DFT results

Compound & Case & Theory & Remark & Result \\
\hline
Sb-doped 4H-SiC (P6₃mc, 1.3×10²¹ cm⁻³, 2.78% of C sites substituted) & periodic array of neutral dopants, site beside 4 Si (hexagonal), at the undoped r2SCAN lattice, site symmetry 3m, no spin-orbit coupling & HSE06 on r2SCAN geometries & not checked against measurements; another form is close in energy, and other methods may prefer it & rms electron–impurity matrix element times supercell volume at momentum transfer 0.79 Å⁻¹, 0.40 eV from the band edge 100 eV Å³ \\
4H-SiC (P63mc) with Ge on 2.78% of the Si sites (1.3×10²¹ cm⁻³) & periodic array of neutral dopants, site beside 4 C (hexagonal), at the undoped r2SCAN lattice, site symmetry 3m, no spin-orbit coupling & r2SCAN meta-GGA & not checked against measurements; another form is close in energy, and other methods may prefer it & rms electron–impurity matrix element times supercell volume at momentum transfer 0.79 Å⁻¹, 0.40 eV from the band edge 6 eV Å³ \\
Bi-doped 3C-SiC (F-43m) with 6.25% of the C sites substituted (3.0×10²¹ cm⁻³) & periodic array of neutral dopants, at the undoped r2SCAN lattice, no spin-orbit coupling & LAK on r2SCAN geometries & not checked against measurements & rms electron–impurity matrix element times supercell volume at momentum transfer 1.44 Å⁻¹, 0.00 eV from the band edge 190 eV Å³ \\
As-doped 3C-SiC (F-43m) with 3.7% of the Si sites substituted (1.8×10²¹ cm⁻³) & periodic array of neutral dopants, at the undoped r2SCAN lattice, no spin-orbit coupling & LAK on r2SCAN geometries & not checked against measurements & rms electron–impurity matrix element times supercell volume at momentum transfer 0.96 Å⁻¹, 0.89 eV from the band edge 16 eV Å³ \\
3C-SiC (F-43m) with Te on 3.7% of the C sites (1.8×10²¹ cm⁻³) & periodic array of neutral dopants, at the undoped r2SCAN lattice, no spin-orbit coupling & r2SCAN meta-GGA & not checked against measurements; its carriers just fill a band of the ordered array, and might be free in a random alloy & rms electron–impurity matrix element times supercell volume at momentum transfer 0.96 Å⁻¹, 0.89 eV from the band edge 140 eV Å³ \\
crystalline germanium (Fd-3m) with 2.0×10²⁰ cm⁻³ of arsenic impurities occupying 0.463% of the lattice sites & periodic array of neutral dopants, at the undoped r2SCAN lattice, no spin-orbit coupling, conduction band edge taken at L & LAK on r2SCAN geometries & not checked against measurements & rms electron–impurity matrix element times supercell volume at momentum transfer 1.11 Å⁻¹, 0.03 eV from the band edge 110 eV Å³ \\
bulk ZnO (P63mc) in which calcium occupies 6.25% of the zinc positions (impurity density 2.6×10²¹ cm⁻³) & periodic array of neutral dopants, at the undoped r2SCAN lattice, no spin-orbit coupling & TASK on r2SCAN geometries & not checked against measurements & rms electron–impurity matrix element times supercell volume at momentum transfer 0.60 Å⁻¹, 1.05 eV from the band edge 50 eV Å³ \\
As-doped 4H-SiC (P6₃mc, 3.0×10²¹ cm⁻³, 6.25% of Si sites substituted) & periodic array of neutral dopants, site beside 4 C (quasi-cubic), at the undoped r2SCAN lattice, site symmetry 3m, no spin-orbit coupling & HSE06 on r2SCAN geometries & not checked against measurements; another form is close in energy, and other methods may prefer it & rms electron–impurity matrix element times supercell volume at momentum transfer 1.18 Å⁻¹, 0.00 eV from the band edge 18 eV Å³ \\
bulk ZnO (P63mc) in which zirconium occupies 6.25% of the zinc positions (impurity density 2.6×10²¹ cm⁻³) & periodic array of neutral dopants, at the undoped r2SCAN lattice, no spin-orbit coupling & TASK on r2SCAN geometries & not checked against measurements & rms electron–impurity matrix element times supercell volume at momentum transfer 0.60 Å⁻¹, 1.05 eV from the band edge 26 eV Å³ \\
InGaZnO$_{4}$ (space group R3m) with 4% Ti substitution on the Ga sublattice (4.9×10²⁰ cm⁻³) & crystal with Ga and Zn in separate layers, periodic array of neutral dopants, at the undoped r2SCAN lattice, no spin-orbit coupling & TASK on r2SCAN geometries & not checked against measurements & rms electron–impurity matrix element times supercell volume at momentum transfer 0.50 Å⁻¹, 0.80 eV from the band edge 39 eV Å³ \\
Si (Fd-3m) with Te on 0.781% of the Si sites (3.9×10²⁰ cm⁻³) & periodic array of neutral dopants, at the undoped r2SCAN lattice, no spin-orbit coupling & HSE06 on r2SCAN geometries & not checked against measurements & rms electron–impurity matrix element times supercell volume at momentum transfer 0.58 Å⁻¹, 0.04 eV from the band edge 48 eV Å³ \\
SiGe (F-43m) with Pb on 3.12% of the Si sites (7.3×10²⁰ cm⁻³) & ordered alloy, periodic array of neutral dopants, at the undoped r2SCAN lattice, no spin-orbit coupling & TASK on r2SCAN geometries & not checked against measurements & rms electron–impurity matrix element times supercell volume at momentum transfer 0.57 Å⁻¹, 0.04 eV from the band edge 57 eV Å³ \\